DFT results

Q: What does r2SCAN+rVV10 give for the reaction Zr(dmae)* + F* + Hdmae(g) → Zr(dmae)2* + HF(g) (dmae = 2-dimethylaminoethoxide) at the added Zr atom (originally bonded to 6 F) on β-ZrF4(100) carrying one extra ZrF4 formula unit (1.54 nm² cell) (remark: not checked against measurements)?
A: The reaction energy of the ligand's uptake is -0.65 eV.

Task: estimate the r2SCAN+rVV10 result for the reaction Ga(OH)* + Cl* + H2O(g) → Ga(OH)2* + HCl(g) at a top Ga atom (originally bonded to 3 N and 2 Cl) on GaN (0001) slab carrying 0.75 Cl per top Ga (1.05 nm² cell) (remark: not checked against measurements; the polar slab has an unscreened field).
Answer: reaction energy of the ligand's uptake 0.24 eV

Task: estimate the rev-vdW-DF2//r2SCAN+rVV10 result for the reaction Zr(Me2amd)* + F* + H(Me2amd)(g) → Zr(Me2amd)2* + HF(g) (Me2amd = N,N'-dimethylacetamidinate) at a top Zr atom (originally bonded to 6 F; already out on the surface, 6.4 Å from its lattice site) on fluorinated (-111) facet of m-ZrO2 carrying 18.0 F per square nanometre (in a rebuilt form of the surface, 1.33 nm² cell) (remark: not checked against measurements; includes a rearrangement of the surface; the last uptake includes an O atom's return to its site; the surface has many rebuilt forms, and lower ones may exist; the surface is metastable, as it has a lower form).
Answer: reaction energy of the ligand's uptake -0.32 eV

Task: estimate the rev-vdW-DF2//r2SCAN+rVV10 result for the reaction La* + Cl* + Htfac(g) → La(tfac)* + HCl(g) (tfac = trifluoroacetylacetonate) at a top La atom (originally bonded to 8 Cl) on LaCl3(10-10) (1.96 nm² cell) (remark: not checked against measurements).
Answer: reaction energy of the ligand's uptake -0.13 eV

Q: What does HSE06-D3(BJ)//r2SCAN+rVV10 give for the reaction Y(HCOO)2* + F* + HCOOH(g) → Y(HCOO)3* + HF(g) at a top Y atom (originally bonded to 8 F) on YF3 (010) surface (1.66 nm² cell) (remark: not checked against measurements; a state may be metastable)?
A: The reaction energy of the ligand's uptake is -0.10 eV.

Task: estimate the rev-vdW-DF2//r2SCAN+rVV10 result for the reaction Sn* + NH3(g) → Sn(NH3)* at a top Sn atom (originally bonded to 5 O and 1 F) on fluorinated rutile SnO2(110), with 9.3 F per nm² (1.29 nm² cell) (remark: not checked against measurements; a state may be metastable; sensitive to the slab's thickness).
Answer: reaction energy of the ligand's uptake -0.92 eV

Task: estimate the RPBE//r2SCAN+rVV10 result for the reaction Mg(OH)* + Cl* + H2O(g) → Mg(OH)2* + HCl(g) at a top Mg atom (originally bonded to 5 Cl) on MgCl2(10-14) (1.56 nm² cell) (remark: not checked against measurements).
Answer: reaction energy of the ligand's uptake 0.07 eV

Task: estimate the rev-vdW-DF2//r2SCAN+rVV10 result for the reaction Ti* + F* + HNMe2(g) → Ti(NMe2)* + HF(g) at a top Ti atom (originally bonded to 4 O and 2 F) on anatase TiO2(101) after fluorination to 10.3 F nm⁻² (1.16 nm² cell) (remark: not checked against measurements).
Answer: reaction energy of the ligand's uptake 0.33 eV

Task: estimate the rev-vdW-DF2//r2SCAN+rVV10 result for the reaction Al(C2H5)* + F* + Zn(C2H5)2(g) → Al(C2H5)2* + ZnF(C2H5)(g) at a top Al atom (originally bonded to 6 F) on (01-12) surface of α-AlF3 at its hexacoordinate site (1.92 nm² cell) (remark: not checked against measurements; a state may be metastable).
Answer: reaction energy of the ligand's uptake 2.03 eV

Task: estimate the ωB97M-V//r2SCAN+rVV10 result for the reaction Ni* + F* + CH3OH(g) → Ni(OCH3)* + HF(g) at a top Ni atom (originally bonded to 5 F) on NiF2 (110) surface (1.20 nm² cell) (remark: not checked against measurements).
Answer: reaction energy of the ligand's uptake -0.04 eV

Q: What does r2SCAN+rVV10 give for the reaction InCl3(PMe3)* + PMe3(g) → InCl3(PMe3)2* at a top In atom (originally bonded to 5 O) on bare bixbyite In2O3(111) (1.78 nm² cell) (remark: not checked against measurements; a state may be metastable)?
A: The reaction energy of the ligand's uptake is -0.95 eV.

Task: estimate the ωB97M-V//r2SCAN+rVV10 result for the reaction Sc* + pyridine(g) → Sc(py)* (py = pyridine) at a top Sc atom (originally bonded to 6 F) on ScF3(100) (6-fold coordinated site) (1.62 nm² cell) (remark: not checked against measurements; a state may be metastable).
Answer: reaction energy of the ligand's uptake -1.48 eV

Q: What does RPBE//r2SCAN+rVV10 give for the reaction Ga(tfac)2* + F* + Htfac(g) → Ga(tfac)3* + HF(g) (tfac = trifluoroacetylacetonate) at a top Ga atom (originally bonded to 3 F and 2 O) on fluorinated β-Ga2O3(010), with 11.6 F per nm² (1.37 nm² cell) (remark: not checked against measurements; a state may be metastable; crowded by its periodic images; the surface is metastable, as it has a lower form)?
A: The reaction energy of the ligand's uptake is 0.43 eV.

Q: What does RPBE//r2SCAN+rVV10 give for the reaction Cu(SCH3)* + Cl* + CH3SH(g) → Cu(SCH3)2* + HCl(g) at a top Cu atom (originally bonded to 4 Cl) on CuCl2 (001) surface (1.67 nm² cell) (remark: not checked against measurements; a lower magnetic state may exist; its electronic state is in doubt)?
A: The reaction energy of the ligand's uptake is 0.00 eV.

Q: What does r2SCAN+rVV10 give for the reaction Ga* + DME(g) → Ga(DME)* (DME = 1,2-dimethoxyethane) at a top Ga atom (originally bonded to 5 F) on fivefold site on the (01-12) surface of GaF3 (2.01 nm² cell) (remark: not checked against measurements)?
A: The reaction energy of the ligand's uptake is -2.13 eV.

Q: What does RPBE//r2SCAN+rVV10 give for the reaction Hf(NMe2)2* + F* + Ga(NMe2)3(g) → Hf(NMe2)3* + GaF(NMe2)2(g) at a top Hf atom (originally bonded to 6 F) on HfF4 (-111) surface (1.78 nm² cell) (remark: not checked against measurements; a state may be metastable)?
A: The reaction energy of the ligand's uptake is 1.17 eV.